First-principles data

According to r2SCAN meta-GGA, LaCmCl6 [P-6] has a net spin moment of 0.88 μ_B/atom.
According to WC, Cu3Au-type Pt3Cr has a net spin moment of 0.69 μ_B/atom. As measured, Pt3Cr (Pm-3m) has a saturation moment per atom of 0.545 μB (Cu3Au type, 0 K, ordered state).
According to WC, VZn2Se4 [I-4, no. 82] has a net spin moment of 0.14 μ_B/atom.
At the DFT (PBEsol) level, GaCo2Ge [Fm-3m, no. 225] shows a net spin moment of 0.29 μ_B/atom.
At the r2SCAN meta-GGA level, NdHg [Pm-3m] (remark: doubtful: the cells may be in different spin or electronic states, so their differences needn't come from the stated change) shows a net spin moment of 1.91 μ_B/atom.
At the r2SCAN meta-GGA level, FeMoTa2 [P4/mmm, no. 123] shows a net spin moment of 0.24 μ_B/atom.
At the HSE06 hybrid DFT level, Ir4Ti4LuGd [P4/nmm, no. 129] (superlattice period 2 + 2) shows a net spin moment of 0.88 μ_B/atom.
According to vdW-DF-cx, Co2Ir3Zn3 [Pmmm, no. 47] (superlattice period 1 + 1) has a net spin moment of 0.41 μ_B/atom.
According to PBEsol+SOC, ZrTiMn4 [F-43m] has a net spin moment of 0.40 μ_B/atom.
At the v2-sregTM level, FeRhPt [I4mm] (remark: not the ground state) shows a net spin moment of 1.10 μ_B/atom.
According to r2SCAN+SOC, Nb2Co4AlGa [P4/mmm] (1 + 1 superlattice) has a net spin moment of 0.50 μ_B/atom.
At the r2SCAN meta-GGA level, CaCoSn [P4/nmm] shows a net spin moment of 0.43 μ_B/atom.
According to MS2, Ir3Mn [P63/mmc, no. 194] (remark: not the ground state) has a net spin moment of 0.52 μ_B/atom.
According to HSE06+D3(BJ), NbVTe4 [P-3m1] (1 + 1 superlattice) has a net spin moment of 0.29 μ_B/atom.
At the r2SCAN meta-GGA level, YCo3Ni2 [P6/mmm] shows a net spin moment of 0.90 μ_B/atom.
At the r2SCAN meta-GGA level, InFe2 [P-3m1, no. 164] shows a net spin moment of 1.72 μ_B/atom.